| Formula | Space group | System | Method | Remark | Result |
|---|---|---|---|---|---|
| ZnSiN2 (zinc silicon nitride) | P3m1, no. 156 | - | DFT-LDA | doubtful | average electron effective mass 0.34 m_0 |
| PtPdSe2S2 | - | nanosheet, ε_biax = -0.8% in plane | DFT (PBEsol) | - | E_vac − E_CBM 4.3 eV |
| HfZrVN3 | P3m1, no. 156 | - | BLYP | doubtful | density of states N(E) averaged over approximately E_F ± 0.4 eV 0.580 states/eV per atom |
| ordered Ga0.5Al0.5N | P3m1, no. 156 | -1% isotropic strain within the (0001) plane | PET-MAD-S 1.6 (machine-learned potential) | - | V/N 11 Å³ per atom |
| ordered Sn0.5Ge0.5 | Pmma, no. 51 | under uniaxial strain of +1.6% in the [100] direction, other dimensions fixed | PET-OMAD-S (machine-learned potential) | - | strain energy 1.841 meV per atom; uniaxial tensile stress (negative in compression) 1.267 GPa |
| TlLiI2 | P4/mmm | - | DFT-LDA | without LO-TO splitting | highest optical phonon frequency at Γ 168 cm⁻¹ |
| ordered Na0.5Li0.5AlO2 | C2/m, no. 12 | under +2.4% shear between [001] and [010] | revPBE | - | calculated band gap E_g 5.8 eV |
| rock-salt HfC | Fm-3m | +0.5% biaxial strain in the (001) plane | SevenNet-0 (machine-learned potential) | without LO-TO splitting | highest optical phonon frequency at Γ 362 cm⁻¹ |
| SnS2 (tin(IV) sulfide) | I-42d, no. 122 | under +3.6% shear between [001] and [110] | DFT-LDA | - | hole effective mass m_h* harmonically averaged over directions 0.409 m_0; strain energy 2.104 meV per atom; shearing stress (τ) 0.756 GPa |
| Ag2CuSn | P21/m, no. 11 | +3% isotropic strain within the (001) plane | r2SCAN meta-GGA | - | V/N 18 Å³ per atom |
| CoCuAl5 | Cm, no. 8 | uniaxially strained by +1.2% along [010] | DFT-LDA | - | density of states N(E) averaged over approximately E_F ± 0.2 eV 0.354 states/eV per atom; strain energy 1.248 meV per atom; uniaxial tensile stress (negative in compression) 2.423 GPa |
| MoFe2Al | Fm-3m, no. 225 | with the lattice vectors of CrFe2Al | DFT (PBEsol) | - | compression modulus 366 GPa |